Simulation summary

CaPbCdF6 [P-3m1, No. 164] was studied in G0W0 with spin-orbit coupling, where its theoretical band gap equals 5.90 eV.
ZnMoN2 [P63mc] was studied in r²SCAN, where its theoretical band gap equals 0.26 eV.
BiAu17Al18S36 [Amm2, No. 38] was studied in B3LYP, where its theoretical band gap equals 0.67 eV.
Within HSE, Mg22Ti6O27 [P2/m, No. 10] is found to have a theoretical band gap of 1.30 eV.
Within DD-r2SCANH with spin-orbit coupling, InBH4 [P42/nmc, No. 137] is found to have a theoretical band gap of 4.24 eV.
NiPtO2 [R-3m, No. 166] was studied in r²SCAN, where its theoretical band gap equals 0.00 eV.
cubic europium(II) fluoride was studied in HSE, where its theoretical band gap equals 2.45 eV.
LiHgCdInS4 [P2/m, No. 10] was studied in HSE06+D3, where its theoretical band gap equals 2.09 eV.
ordered Sc0.8In0.2N [R-3m, No. 166] was studied in r2SCAN+rVV10, where its theoretical band gap equals 0.82 eV.
Within r2SCANh, Mg3AsN [Imma, No. 74] is found to have a theoretical band gap of 2.52 eV.
Within HSE, Pb3MgSe4 [R-3m, No. 166] is found to have a theoretical band gap of 0.68 eV.
NaLiSn2N2 [Pmn21, No. 31] was studied in HSE, where its theoretical band gap equals 1.75 eV.
PtGeTe [P213, No. 198] was studied in r²SCAN, where its theoretical band gap equals 0.37 eV.
Within G0W0 with spin-orbit coupling, LiHgZnInSe2S2 [P1, No. 1] is found to have a theoretical band gap of 2.29 eV.
Sn9Te8 [P4/m, No. 83] was studied in HSE, where its theoretical band gap equals 0.00 eV.
PbLaRhTiO6 [Pc, No. 7] was studied in HSE, where its theoretical band gap equals 2.69 eV.